Relaxed structures from a DFT study of In on Hf's site near the interface of amorphous HfO2 on amorphous InGaZn4O7

They can include metastable forms and reference structures, such as a clean host or a free molecule. Learned potentials proposed many of the starting structures, and made any amorphous part.

A periodic cell (Ga11Hf39In12O157Zn44, net moment 1 μB), relaxed in r2SCAN:
263
Lattice="11 0 0 0 11 0 0 0 26.5684" pbc="T T T"
O 4.35 8.575 0.118
O 10.905 7.115 0.586
O 2.905 6.441 0.652
In 1.479 2.492 0.773
O 9.69 9.498 0.91
O 6.706 8.979 0.962
Zn 0.163 10.75 1.106
Zn 7.321 7.143 1.164
Zn 5.948 1.758 1.415
O 1.255 4.438 1.429
O 6.165 5.577 1.364
Zn 2.835 8.338 1.464
O 5.139 10.985 1.547
O 1.823 9.909 1.635
In 7.963 10.502 1.603
O 10.853 1.574 2.012
Zn 4.397 6.031 1.975
Zn 3.3 0.046 2.166
Zn 10.158 7.933 2.215
O 7.794 1.436 2.333
O 2.625 1.864 2.429
O 5.384 3.231 2.514
Zn 5.499 9.158 2.575
O 8.884 4.121 2.687
Zn 6.911 4.348 2.718
Ga 9.304 2.359 2.77
O 8.412 7.266 2.812
O 4.212 7.793 2.889
Zn 1.451 5.148 3.171
O 3.436 5.402 3.599
O 7.043 9.96 3.602
Zn 0.987 1.837 3.68
In 3.732 3.206 3.706
O 0.117 6.495 3.654
O 10.258 9.168 3.93
O 4.006 10.575 4.019
In 9.035 5.711 4.13
Zn 5.798 0.264 4.381
O 1.714 3.515 4.417
O 9.96 1.875 4.513
Zn 8.212 8.711 4.497
O 7.075 4.885 4.626
Ga 3.598 7.017 4.629
O 2.191 8.347 4.591
Zn 10.155 10.942 4.729
Ga 0.408 7.945 4.771
O 5.033 2.08 5.012
O 1.281 0.304 5.076
Ga 2.741 10.027 5.165
Zn 6.375 3.367 5.5
O 8.272 7.196 5.685
O 5.05 7.383 5.707
Zn 1.054 4.692 5.889
O 10.051 4.962 5.86
Zn 9.573 3.067 6.101
Zn 6.525 6.151 6.106
O 8.897 10.382 6.104
O 2.4 6.093 6.241
O 6.013 10.857 6.378
Ga 1.193 1.361 6.624
O 0.1 7.929 6.579
O 7.778 2.422 6.728
Zn 5.365 8.991 6.737
Zn 4.68 1.314 6.755
Ga 7.697 0.503 6.935
O 0.478 3.009 6.913
O 5.355 4.508 6.884
O 3.303 9.495 6.883
In 9.471 6.578 7.332
O 2.86 1.138 7.384
Zn 10.218 9.569 7.375
Zn 3.712 5.303 7.481
Zn 2.001 7.678 7.543
O 0.096 0.321 7.688
O 7.634 5.529 7.973
O 6.353 8.351 8.337
In 6.588 3.661 8.427
O 5.239 2.023 8.492
Ga 2.675 10.473 8.461
O 7.71 0.278 8.747
Zn 0.655 3.892 8.709
O 10.703 5.577 8.723
O 3.494 6.912 8.831
O 9.41 8.396 8.75
O 1.452 9.114 8.819
O 2.618 4.158 8.876
Zn 3.329 2.369 9.202
Ga 0.245 0.937 9.43
Zn 4.644 8.368 9.447
Zn 5.754 0.556 9.625
In 6.747 6.471 9.606
O 4.204 10.262 9.588
O 2.051 0.794 9.818
O 10.676 2.609 9.796
In 7.716 9.353 9.798
O 5.356 4.904 10.026
In 10.96 8.956 10.316
Zn 8.282 1.36 10.426
O 7.376 3.125 10.404
In 3.3 5.527 10.442
O 10.113 10.894 10.381
Ga 10.297 5.926 10.456
O 6.065 8.01 10.849
O 8.446 6.132 10.87
O 4.094 2.105 11.031
O 0.557 7.118 11.059
O 6.914 10.995 11.093
Zn 5.587 3.37 11.372
O 8.954 8.875 11.495
In 3.336 10.995 11.527
Zn 8.428 4.278 11.627
O 10.428 4.558 11.706
Zn 10.771 2.632 11.759
O 1.592 9.799 11.905
O 2.3 4.608 12.062
O 3.725 6.909 12.072
Zn 2.078 7.963 12.168
Zn 9.419 10.635 12.25
O 9.086 1.606 12.294
Zn 2.75 2.679 12.37
Zn 8.323 7.393 12.546
Ga 5.178 7.957 12.575
O 4.725 9.747 12.57
O 1.035 1.817 12.928
Zn 6.384 10.792 12.945
Zn 0.571 5.451 13.056
O 5.154 4.027 13.17
O 6.567 7.036 13.405
O 3.728 0.935 13.458
O 8.182 4.109 13.544
Zn 3.482 5.118 13.62
Zn 1.051 10.861 13.676
O 6.539 1.625 13.781
O 1.404 7.112 13.762
Ga 8.27 2.28 13.868
O 9.558 6.656 13.88
O 10.218 9.963 13.871
Zn 6.493 5.1 13.977
Zn 10.756 8.113 14.334
O 7.189 9.599 14.275
O 2.958 3.207 14.353
O 10.928 4.256 14.594
Zn 4.085 10.261 14.593
Hf 4.805 2.246 14.679
O 4.535 8.208 14.702
O 2.192 9.712 14.86
Hf 1.139 2.688 14.953
O 9.312 1.52 15.179
Hf 9.283 5.233 15.329
O 3.12 5.753 15.445
Hf 2.59 7.704 15.41
Hf 8.765 10.335 15.378
Hf 6.534 7.86 15.514
O 0.984 0.848 15.557
O 7.281 5.909 15.601
O 4.767 0.693 16.02
O 5.1 3.762 16.062
O 0.657 7.911 16.147
O 8.478 8.358 16.128
O 8.147 3.744 16.193
O 7.539 0.452 16.558
O 10.277 9.989 16.617
O 1.838 3.323 16.747
Hf 1.335 10.274 16.845
O 5.41 6.583 17.004
O 5.889 9.117 16.997
Hf 3.405 4.624 17.143
O 9.815 6.016 17.103
Hf 8.721 2.08 17.233
O 2.93 8.774 17.164
Hf 6.619 4.744 17.388
Hf 10.119 8.028 17.471
Hf 5.848 0.089 17.663
O 10.229 3.492 17.921
O 1.955 0.718 18.03
Hf 4.503 7.941 18.163
O 10.15 1.022 18.286
O 2.984 6.246 18.335
O 7.283 2.928 18.379
Hf 0.912 2.32 18.468
O 4.934 4.322 18.52
O 0.418 9.34 18.603
O 7.718 5.874 18.772
O 7.511 0.365 19.035
O 8.783 8.672 18.955
O 4.754 9.879 18.969
O 2.429 3.772 19.08
Hf 9.648 5.087 19.143
O 5.078 1.49 19.176
O 0.232 6.801 19.305
Hf 9.346 10.65 19.593
O 5.608 7.402 19.837
Hf 1.836 5.614 20.045
Hf 4.198 3.197 20.058
Hf 7.667 7.598 20.249
O 0.701 1.853 20.424
Hf 7.274 2.041 20.377
O 8.752 3.639 20.396
O 0.172 4.406 20.36
Hf 1.067 8.749 20.367
O 2.42 10.269 20.592
Hf 4.367 10.977 20.555
O 2.692 7.498 20.744
O 9.045 1.181 20.906
O 8.991 6.339 20.995
O 10.876 10.306 21.007
O 5.903 3.467 21.086
O 3.353 1.663 21.168
O 3.399 4.823 21.275
O 8.344 9.529 21.315
O 6.182 0.514 21.42
Hf 10.231 2.82 21.502
Hf 4.662 7.384 21.684
Hf 1.591 0.688 21.853
O 4.735 9.43 21.875
O 6.727 7.932 22.145
O 10.95 7.973 22.054
O 1.227 5.833 22.341
Hf 6.637 9.981 22.634
O 5.674 5.89 22.656
Hf 9.96 6.139 22.747
O 7.636 2.481 22.754
O 1.417 2.96 22.761
Hf 9.95 9.866 22.829
O 10.798 0.96 22.959
Hf 6.343 4.036 23.007
O 10.119 4.131 23.032
O 1.499 9.672 23.01
Hf 2.612 4.433 23.128
O 3.583 7.395 23.402
Hf 1.558 7.637 23.419
O 4.435 3.427 23.565
O 8.268 10.746 23.646
O 2.592 0.797 23.687
O 8.072 5.371 23.673
O 8.932 7.97 23.679
Hf 7.012 7.085 24.132
O 5.665 0.573 24.257
O 6.09 8.914 24.499
Hf 7.649 1.412 24.605
In 0.346 2.353 24.555
O 10.992 6.755 24.577
Hf 4.018 1.788 24.779
Zn 9.064 4.076 24.844
O 2.391 5.656 24.788
O 10.692 9.684 24.783
O 6.907 3.429 25.045
Hf 1.812 10.39 24.972
O 9.347 2.161 25.197
O 5.546 6.096 25.285
O 2.091 8.399 25.282
O 2.385 2.897 25.464
Hf 3.838 7.117 25.473
O 10.874 4.179 25.698
Hf 9.829 8.107 25.694
O 3.61 0.025 25.862
O 8.106 7.122 25.943
O 0.833 0.804 26.103
Hf 5.506 10.152 26.093
O 7.192 0.397 26.363
O 5.107 2.654 26.388
Zn 5.864 4.466 26.354
Hf 1.02 5.64 26.371

A periodic cell (Ga11Hf39In12O157Zn44, net moment 1 μB), relaxed in r2SCAN:
263
Lattice="11 0 0 0 11 0 0 0 26.5684" pbc="T T T"
O 4.362 8.604 0.13
O 10.95 7.134 0.557
O 2.945 6.473 0.655
In 1.502 2.49 0.797
O 6.738 8.968 0.949
O 9.713 9.495 0.901
Zn 7.348 7.129 1.143
Zn 0.185 10.753 1.076
O 6.182 5.57 1.346
Zn 5.964 1.776 1.428
O 1.329 4.449 1.451
Zn 2.854 8.352 1.473
O 5.177 10.992 1.549
O 1.841 9.921 1.645
In 7.99 10.496 1.6
O 10.874 1.574 2.014
Zn 4.419 6.029 1.972
Zn 3.33 0.049 2.164
Zn 10.18 7.934 2.19
O 7.81 1.436 2.324
O 2.646 1.858 2.452
O 5.397 3.241 2.526
Zn 5.531 9.147 2.556
O 8.902 4.122 2.68
Zn 6.929 4.357 2.707
Ga 9.321 2.36 2.761
O 8.438 7.261 2.797
O 4.24 7.794 2.893
Zn 1.476 5.155 3.197
O 3.462 5.407 3.608
O 0.133 6.5 3.647
O 7.064 9.956 3.594
Zn 1.003 1.834 3.689
In 3.746 3.209 3.717
O 10.269 9.17 3.925
O 4.023 10.571 4.019
In 9.055 5.71 4.121
Zn 5.815 0.254 4.377
O 1.729 3.516 4.431
O 9.971 1.876 4.508
Zn 8.232 8.701 4.478
O 7.093 4.884 4.62
Ga 3.623 7.026 4.623
O 2.206 8.345 4.59
Zn 10.162 10.943 4.72
Ga 0.42 7.949 4.765
O 5.05 2.074 5.013
O 1.292 0.301 5.08
Ga 2.754 10.028 5.161
Zn 6.389 3.366 5.489
O 8.286 7.195 5.676
O 5.062 7.38 5.717
Zn 1.064 4.69 5.902
O 10.063 4.962 5.856
Zn 9.583 3.066 6.095
Zn 6.54 6.147 6.1
O 8.911 10.389 6.104
O 2.404 6.092 6.251
O 6.026 10.855 6.377
Ga 1.201 1.359 6.627
O 0.107 7.931 6.574
O 7.788 2.423 6.729
Zn 5.378 8.993 6.736
Zn 4.691 1.311 6.754
Ga 7.708 0.505 6.935
O 0.481 3.004 6.918
O 5.365 4.504 6.878
O 3.315 9.499 6.881
In 9.481 6.577 7.325
O 2.87 1.141 7.387
Zn 10.224 9.568 7.367
Zn 3.726 5.303 7.478
Zn 2.009 7.673 7.541
O 0.11 0.315 7.694
O 7.641 5.53 7.966
O 6.363 8.352 8.339
In 6.6 3.657 8.418
O 5.249 2.022 8.491
Ga 2.683 10.471 8.457
O 7.718 0.277 8.748
Zn 0.663 3.891 8.712
O 10.704 5.572 8.721
O 9.417 8.399 8.748
O 3.508 6.909 8.833
O 1.467 9.107 8.82
O 2.625 4.158 8.876
Zn 3.335 2.368 9.196
Ga 0.251 0.938 9.432
Zn 4.65 8.369 9.446
Zn 5.762 0.556 9.625
In 6.747 6.473 9.596
O 4.212 10.262 9.586
O 2.057 0.79 9.818
O 10.689 2.61 9.806
In 7.723 9.354 9.798
O 5.364 4.902 10.023
In 10.965 8.959 10.308
Zn 8.291 1.353 10.429
O 7.382 3.118 10.399
In 3.308 5.521 10.441
O 10.119 10.898 10.389
Ga 10.299 5.925 10.453
O 8.446 6.131 10.861
O 6.069 8.011 10.85
O 4.089 2.106 11.027
O 0.56 7.118 11.049
O 6.918 10.994 11.096
Zn 5.586 3.361 11.359
O 8.961 8.882 11.496
In 3.338 10.995 11.52
Zn 8.428 4.275 11.615
O 10.427 4.557 11.707
Zn 10.772 2.631 11.768
O 1.592 9.8 11.903
O 2.299 4.6 12.061
O 3.726 6.909 12.071
Zn 2.076 7.961 12.152
O 9.09 1.601 12.298
Zn 9.432 10.632 12.264
Zn 2.746 2.67 12.381
Zn 8.314 7.396 12.526
Ga 5.177 7.963 12.574
O 4.729 9.758 12.575
O 1.023 1.816 12.956
Zn 6.4 10.789 12.951
Zn 0.574 5.446 13.054
O 5.14 4.02 13.157
O 3.711 0.952 13.447
O 6.57 7.042 13.399
O 8.172 4.104 13.531
Zn 3.474 5.113 13.617
O 1.403 7.112 13.749
Zn 1.053 10.868 13.681
O 6.538 1.625 13.784
O 9.561 6.66 13.845
Ga 8.271 2.273 13.867
Zn 6.479 5.106 13.942
O 10.222 9.966 13.898
Zn 10.754 8.108 14.326
O 7.188 9.602 14.296
O 2.942 3.212 14.375
O 10.93 4.254 14.602
Zn 4.086 10.273 14.583
Hf 4.799 2.251 14.673
O 4.542 8.209 14.688
O 2.194 9.727 14.851
Hf 1.133 2.683 14.979
O 9.324 1.524 15.181
Hf 9.266 5.243 15.288
O 3.101 5.757 15.439
Hf 2.6 7.718 15.382
Hf 8.775 10.301 15.413
Hf 6.534 7.857 15.521
O 0.98 0.848 15.602
O 7.251 5.895 15.582
O 4.762 0.69 16.004
O 5.075 3.771 16.04
O 0.664 7.925 16.129
O 8.487 8.332 16.122
O 8.168 3.748 16.185
O 7.551 0.448 16.566
O 10.273 9.971 16.693
O 1.833 3.306 16.798
Hf 1.333 10.247 16.858
O 5.379 6.576 17.002
O 5.887 9.105 17.017
Hf 3.363 4.656 17.139
O 9.787 5.993 17.053
O 2.944 8.771 17.132
Hf 8.735 2.081 17.201
Hf 6.593 4.726 17.345
Hf 10.164 7.961 17.498
Hf 5.83 0.073 17.658
O 10.233 3.499 18.033
O 1.925 0.676 18.092
Hf 4.479 7.931 18.176
O 10.122 1.019 18.314
O 7.24 2.863 18.306
O 2.964 6.256 18.355
Hf 0.889 2.287 18.503
O 4.884 4.3 18.49
O 0.511 9.235 18.626
O 7.683 5.823 18.713
O 8.809 8.642 18.943
O 7.435 0.265 19.035
O 4.692 9.899 18.968
O 5.095 1.511 19.201
O 2.29 3.823 19.19
Hf 9.564 5.099 19.153
O 0.153 6.66 19.183
Hf 9.288 10.613 19.585
O 5.607 7.417 19.841
Hf 4.166 3.267 20.075
Hf 1.769 5.661 20.093
Hf 7.177 2.003 20.284
Hf 7.646 7.674 20.287
O 8.627 3.617 20.381
Hf 1.113 8.88 20.449
O 0.584 2.015 20.496
Hf 4.36 0.012 20.566
O 2.4 10.388 20.644
O 10.908 4.659 20.745
O 2.674 7.541 20.712
O 8.923 1.13 20.874
O 8.895 6.355 20.978
O 10.821 10.367 21.009
O 3.329 1.728 21.127
O 5.889 3.439 21.095
O 3.486 4.925 21.25
O 8.302 9.521 21.286
O 6.144 0.554 21.465
Hf 9.983 2.751 21.579
Hf 4.668 7.377 21.691
Hf 1.574 0.835 21.881
O 4.724 9.441 21.864
O 10.945 7.927 22.002
O 6.7 7.963 22.166
O 1.351 5.85 22.353
Hf 10.154 5.904 22.498
O 7.827 2.553 22.747
O 5.719 5.888 22.656
Hf 6.613 10.014 22.681
O 1.66 2.998 22.871
Hf 9.942 9.875 22.863
O 10.8 1.054 22.977
Hf 6.462 4.062 22.964
O 1.425 9.686 22.971
O 10.218 3.978 23.185
Hf 2.794 4.505 23.156
O 3.567 7.361 23.386
Hf 1.527 7.657 23.429
O 4.566 3.449 23.601
O 8.201 5.431 23.553
O 8.285 10.857 23.579
O 2.66 0.764 23.657
O 8.857 8.221 23.758
Hf 7.09 7.098 24.117
O 5.71 0.587 24.263
O 10.95 6.747 24.477
O 6.066 8.911 24.506
In 0.376 2.461 24.561
Hf 7.7 1.45 24.65
Hf 4.046 1.813 24.796
O 2.422 5.663 24.827
O 10.727 9.725 24.8
Zn 9.072 4.134 24.914
O 7.047 3.524 25.012
Hf 1.829 10.424 24.954
O 9.387 2.171 25.279
O 5.58 6.129 25.275
O 2.116 8.431 25.258
O 2.45 2.898 25.527
Hf 3.873 7.152 25.467
Hf 9.844 8.112 25.651
O 10.874 4.206 25.784
O 3.636 0.048 25.863
O 8.159 7.052 25.933
O 0.866 0.828 26.092
Hf 5.531 10.165 26.093
O 7.252 0.367 26.347
Zn 5.892 4.473 26.309
O 5.202 2.643 26.366
Hf 1.063 5.647 26.405

A periodic cell (Ga11Hf39In12O157Zn44, charge +1), relaxed in r2SCAN:
263
Lattice="11 0 0 0 11 0 0 0 26.5684" pbc="T T T"
O 4.373 8.636 0.22
O 0.022 7.18 0.549
O 2.974 6.49 0.714
In 1.315 2.382 0.837
O 9.709 9.445 0.838
O 6.821 8.908 0.86
Zn 7.407 7.037 1.08
Zn 0.256 10.592 1.167
O 6.221 5.505 1.292
Zn 5.932 1.771 1.426
O 1.293 4.404 1.455
O 5.214 10.948 1.535
Zn 2.915 8.314 1.633
In 8.014 10.471 1.575
O 1.891 9.856 1.814
Zn 4.487 5.94 2.005
O 10.82 1.401 2.126
Zn 3.37 0.039 2.215
Zn 10.187 7.882 2.196
O 7.787 1.396 2.304
O 2.61 1.821 2.442
O 5.346 3.26 2.464
Zn 5.619 9.046 2.517
O 8.906 4.046 2.714
Zn 6.935 4.302 2.693
O 8.452 7.192 2.746
Ga 9.295 2.281 2.837
O 4.341 7.712 2.936
Zn 1.465 5.095 3.223
O 3.449 5.36 3.603
O 0.136 6.46 3.639
O 7.097 9.906 3.558
Zn 1.009 1.766 3.724
In 3.735 3.159 3.704
O 10.282 9.129 3.908
O 4.046 10.539 4.04
In 9.048 5.673 4.12
Zn 5.843 0.198 4.369
O 1.72 3.466 4.439
Zn 8.262 8.71 4.533
O 9.947 1.829 4.577
O 7.078 4.862 4.603
O 2.232 8.296 4.566
Ga 3.634 6.956 4.659
Zn 10.188 10.895 4.74
Ga 0.441 7.909 4.755
O 5.071 2.04 4.982
O 1.295 0.249 5.101
Ga 2.765 9.98 5.16
Zn 6.392 3.341 5.488
O 8.299 7.163 5.663
O 5.062 7.331 5.76
Zn 1.071 4.658 5.915
O 10.068 4.939 5.863
Zn 9.585 3.049 6.132
Zn 6.553 6.113 6.108
O 8.904 10.322 6.095
O 2.42 6.061 6.239
O 6.039 10.825 6.366
Ga 1.203 1.338 6.635
O 0.126 7.906 6.563
Zn 4.702 1.291 6.734
O 7.785 2.397 6.738
Zn 5.382 8.965 6.739
Ga 7.723 0.474 6.929
O 0.495 2.988 6.936
O 5.364 4.466 6.876
O 3.312 9.456 6.885
In 9.49 6.557 7.326
O 2.879 1.109 7.373
Zn 10.255 9.542 7.38
Zn 3.736 5.283 7.486
Zn 2.018 7.662 7.539
O 0.076 0.32 7.687
O 7.64 5.514 7.96
O 6.371 8.338 8.345
In 6.599 3.635 8.418
O 5.244 1.997 8.484
Ga 2.684 10.454 8.453
O 7.724 0.26 8.743
Zn 0.663 3.883 8.726
O 10.704 5.563 8.738
O 9.427 8.375 8.75
O 3.495 6.902 8.833
O 1.443 9.108 8.805
O 2.626 4.146 8.876
Zn 3.337 2.354 9.188
Ga 0.241 0.931 9.429
Zn 4.651 8.355 9.438
Zn 5.766 0.527 9.605
In 6.748 6.455 9.595
O 4.206 10.246 9.586
O 2.05 0.781 9.805
O 10.683 2.603 9.815
In 7.734 9.339 9.791
O 5.349 4.897 10.014
In 10.966 8.949 10.319
Zn 8.28 1.358 10.422
O 7.377 3.123 10.405
In 3.292 5.515 10.438
O 10.114 10.884 10.383
Ga 10.291 5.923 10.468
O 6.059 7.994 10.85
O 8.437 6.129 10.876
O 4.073 2.107 11.03
O 0.558 7.112 11.072
O 6.918 10.984 11.088
Zn 5.577 3.359 11.351
In 3.33 -0.001 11.511
O 8.95 8.869 11.501
Zn 8.417 4.279 11.641
O 10.417 4.565 11.733
Zn 10.773 2.64 11.77
O 1.587 9.808 11.915
O 2.284 4.603 12.067
O 3.712 6.895 12.095
Zn 2.072 7.969 12.178
Zn 9.41 10.637 12.239
O 9.086 1.613 12.292
Zn 2.746 2.682 12.396
Zn 8.29 7.393 12.545
Ga 5.17 7.961 12.553
O 4.706 9.749 12.575
Zn 6.376 10.79 12.933
O 1.018 1.847 12.98
O 5.141 4.021 13.149
Zn 0.565 5.469 13.071
O 3.711 0.96 13.446
O 6.532 7.042 13.423
O 8.175 4.126 13.569
Zn 3.497 5.156 13.572
Zn 1.04 10.891 13.684
O 6.542 1.624 13.772
O 1.374 7.148 13.781
Ga 8.271 2.292 13.856
O 9.534 6.691 13.89
O 10.2 10 13.881
Zn 6.471 5.098 13.983
Zn 10.733 8.15 14.326
O 7.151 9.604 14.285
O 2.952 3.232 14.414
O 10.931 4.305 14.649
Zn 4.063 10.281 14.589
Hf 4.807 2.252 14.659
O 4.5 8.245 14.74
O 2.164 9.751 14.881
Hf 1.131 2.721 14.989
O 9.311 1.557 15.187
Hf 9.275 5.289 15.35
O 3.117 5.792 15.385
Hf 2.559 7.747 15.424
Hf 8.73 10.351 15.366
Hf 6.485 7.87 15.528
O 0.977 0.887 15.607
O 7.252 5.924 15.617
O 4.748 0.715 16.016
O 5.127 3.799 16.004
O 8.452 8.379 16.128
O 8.193 3.792 16.24
O 0.622 7.969 16.168
O 7.514 0.495 16.528
O 10.232 10.039 16.633
O 1.817 3.349 16.83
Hf 1.294 10.317 16.875
Hf 3.388 4.654 17.043
O 5.348 6.587 17.019
O 5.855 9.12 17.02
Hf 8.717 2.087 17.215
O 9.796 6.057 17.151
O 2.873 8.813 17.196
Hf 6.58 4.744 17.362
Hf 10.073 8.073 17.466
Hf 5.829 0.084 17.647
O 1.913 0.739 18.102
O 10.23 3.538 18.084
O 2.929 6.222 18.248
Hf 4.423 7.945 18.197
O 10.137 1.066 18.31
O 7.244 2.904 18.336
Hf 0.888 2.347 18.547
O 4.852 4.269 18.465
O 0.291 9.437 18.675
O 7.65 5.848 18.756
O 8.725 8.709 18.933
O 7.492 0.317 18.989
O 4.711 9.907 18.968
O 5.098 1.524 19.216
Hf 9.528 5.123 19.182
O 2.278 3.808 19.279
O 0.289 6.894 19.359
Hf 9.357 10.64 19.562
O 5.615 7.437 19.819
Hf 1.86 5.714 20.042
Hf 4.155 3.266 20.072
Hf 7.176 1.999 20.283
Hf 7.633 7.686 20.262
O 8.601 3.67 20.431
Hf 1.039 8.784 20.389
Hf 4.339 0.001 20.547
O 2.794 7.645 20.478
O 2.371 10.337 20.529
O 0.565 2.033 20.569
O 10.921 4.685 20.748
O 8.947 1.143 20.865
O 8.994 6.438 20.88
O 3.295 1.686 21.132
O 5.881 3.449 21.104
O 3.622 5.135 21.11
O 10.85 10.384 21.072
O 8.313 9.55 21.334
O 6.165 0.519 21.418
Hf 9.938 2.756 21.63
Hf 4.631 7.438 21.628
Hf 1.559 0.713 21.799
O 4.705 9.478 21.898
O 6.679 7.955 22.139
O 10.854 8.047 22.098
O 1.416 6.074 22.254
Hf 10.276 5.911 22.364
O 7.834 2.548 22.724
O 5.571 5.902 22.692
Hf 6.618 10.022 22.673
O 1.998 3.464 22.924
Hf 6.575 4.142 22.894
O 1.665 9.736 22.941
Hf 9.83 9.967 22.867
O 10.8 1.157 23.012
Hf 3.18 4.921 23.125
O 10.257 4.008 23.276
O 8.174 5.611 23.265
O 3.486 7.28 23.343
Hf 1.435 7.775 23.505
O 8.239 0.028 23.603
O 2.435 1.024 23.707
O 4.731 3.548 23.695
O 8.644 8.455 23.922
O 5.692 0.64 24.141
Hf 7.008 7.13 24.102
In 0.732 2.618 24.316
O 10.873 6.73 24.458
O 5.92 8.899 24.494
Hf 7.368 1.532 24.634
O 10.838 9.559 24.651
Hf 3.985 1.978 24.844
Zn 8.966 4.74 24.896
O 2.421 5.71 24.906
Hf 1.871 10.476 24.942
O 7.348 3.641 24.977
O 5.554 6.146 25.283
O 2.184 8.481 25.289
Hf 3.87 7.224 25.504
Hf 9.804 8.105 25.641
O 3.689 0.069 25.742
O 2.442 2.943 25.705
O 8.248 6.756 25.835
O 10.507 4.464 26.001
O 10.571 2.996 26.077
Hf 5.526 10.162 26.119
O 0.843 0.66 26.165
O 5.385 2.482 26.214
Zn 5.985 4.397 26.245
O 7.326 0.351 26.27
Hf 1.157 5.686 26.525
